Computed values

We ran ωB97M-V//ωB97X-D3(BJ) on the pre-reactive complex for the protonolysis reaction MoCl5 + CH3OH → Mo(CH3O)Cl4 + HCl in the gas phase (doublet) (remark: not checked against measurements) and found that its enthalpy relative to the separated reactants at 298 K is -70.4 kJ mol⁻¹.
When the reactant complex of the gas-phase reaction Ru(C6H6) + Si(OH)3(Si(OH)3) → Ru(Si(OH)3)2(C6H6) (triplet; second reactant: a molecular model of an oxygen vacancy, which is an Si-Si bond; surface modeled: silica) is calculated with PBE0-D3(BJ)//ωB97X-D3(BJ) (ωB97X-V for some structures) (remark: not checked against measurements), the enthalpy relative to the separated reactants at 298 K is -79.0 kJ mol⁻¹.
We ran PBE0-D3(BJ)//ωB97X-D3(BJ) on the complex formed between AlH(CH3)2 and CH3 prior to the gas-phase abstraction yielding Al(CH3)2 and CH4 (doublet) (remark: not checked against measurements) and found that its enthalpy relative to the separated reactants at 298 K is -29.1 kJ mol⁻¹.
We ran ωB97M-V//ωB97X-D3(BJ) on the initial complex of AlH(CH3)2 with BH3 on the gas-phase ligand-exchange pathway to AlH2(CH3) + BH2CH3 (singlet) (remark: not checked against measurements) and found that its enthalpy relative to the separated reactants at 298 K is -171.7 kJ mol⁻¹.
We ran r2SCAN-D4//ωB97X-D3(BJ) on the initial complex of Al(C2H5)3 with SiH2Cl2 on the gas-phase ligand-exchange pathway to Al(C2H5)2Cl + SiH2ClCH2CH3 (singlet) (remark: not checked against measurements) and found that its enthalpy relative to the separated reactants at 298 K is -24.5 kJ mol⁻¹.
When the product complex for the gas-phase ligand-exchange reaction SiHCl3 + AlH(CH3)2 → SiH2Cl2 + Al(CH3)2Cl (singlet) is calculated with r2SCAN-D4//ωB97X-D3(BJ) (remark: not checked against measurements), the enthalpy relative to the separated reactants at 298 K is -110.6 kJ mol⁻¹.
When the reactant complex of the gas-phase reaction Hf(CH3CH(CH3)O)4 + SiH3OH → Hf(CH3CH(CH3)O)3(OSiH3) + CH3CH(CH3)OH (singlet; second reactant: a molecular model of a lone silanol, in its smallest model; surface modeled: silica) is calculated with ωB97M-V//ωB97X-D3(BJ) (remark: not checked against measurements), the enthalpy relative to the separated reactants at 298 K is -70.3 kJ mol⁻¹.
We ran r2SCAN-D4//ωB97X-D3(BJ) on the product complex of the gas-phase protolysis Co(acac)2 + HCl → Co(acac)Cl + Hacac (quartet; Hacac: acetylacetone (enol), acac: acetylacetonate) (remark: not checked against measurements) and found that its enthalpy relative to the separated reactants at 298 K is -54.9 kJ mol⁻¹.
We ran PW6B95-D3(BJ)//ωB97X-D3(BJ) on the entrance-channel complex of the gas-phase Al(CH3)3 + SiH3OH → Al(OSiH3)(CH3)2 + CH4 reaction (singlet; second reactant: a molecular model of a lone silanol, in its smallest model; surface modeled: silica) (remark: not checked against measurements) and found that its enthalpy relative to the separated reactants at 298 K is -65.3 kJ mol⁻¹.
When the initial complex of MoI4 with SiH2Cl2 on the gas-phase ligand-exchange pathway to MoClI3 + SiH2ClI (triplet) is calculated with ωB97M-V//ωB97X-D3(BJ) (remark: not checked against measurements), the enthalpy relative to the separated reactants at 298 K is -10.8 kJ mol⁻¹.
We ran r2SCAN-D4//ωB97X-D3(BJ) on an intermediate in the gas-phase ligand metathesis Nb(CH3O)5 + SiH2Cl2 → Nb(CH3O)4Cl + SiH2ClOCH3 (singlet, with both the old and the new bonds) (remark: not checked against measurements) and found that its enthalpy relative to the separated reactants at 298 K is -36.5 kJ mol⁻¹.
We ran PW6B95-D3(BJ)//ωB97X-D3(BJ) on the reactant complex of the gas-phase protolysis AlCl3 + (CH3)2NNH2 → Al(CH3N(CH3)NH)Cl2 + HCl (singlet) (remark: not checked against measurements) and found that its enthalpy relative to the separated reactants at 298 K is -176.8 kJ mol⁻¹.